Within PBEsol, Ba2Ag2SeTeCl2 (P4mm) is found to have an E_form of -1.49 eV per atom.